Si(100)-(2×1), with one NH2 and one H on each dimer, and every NH2 on the same side of the row; r²SCAN+rVV10 (remark: a thin slab's edges, which may be those of its other face); VBM vs. vacuum: -4.46 eV; conduction-band minimum (CBM) referenced to vacuum: -3.20 eV
fluorinated α-Al2O3(0001), with 15.3 bridging F per nm²; r²SCAN+rVV10 (remark: a thin slab's edges, which may be those of its other face); VBM vs. vacuum: -9.32 eV; conduction-band minimum (CBM) referenced to vacuum: -1.61 eV
bare α-MoO3(010); HSE06//r²SCAN+rVV10 (remark: a thin slab's edges, which may be those of its other face); VBM vs. vacuum: -9.62 eV; conduction-band minimum (CBM) referenced to vacuum: -6.35 eV
α-quartz SiO2(0001) with 9.7 F per nm²; r²SCAN+rVV10 (remark: this level lies at the slab's back; a thin slab's edges, which may be those of its other face); VBM vs. vacuum: -9.33 eV
hydroxylated bixbyite In2O3(111), with 3.4 bridging OH per nm²; HSE06//r²SCAN+rVV10 (remark: a thin slab's edges, which may be those of its other face); VBM vs. vacuum: -6.43 eV; conduction-band minimum (CBM) referenced to vacuum: -3.70 eV
bare AlN(10-10); r²SCAN+rVV10 (remark: a thin slab's edges, which may be those of its other face); VBM vs. vacuum: -5.83 eV; conduction-band minimum (CBM) referenced to vacuum: -2.68 eV
free-standing monolayer WSSe (Janus 2H); HSE06 (remark: such values missed their lab check); valence band maximum vs. vacuum: -5.82 eV
free-standing monolayer 1T-HfSe2; HSE06 (remark: such values missed their lab check); valence band maximum vs. vacuum: -6.14 eV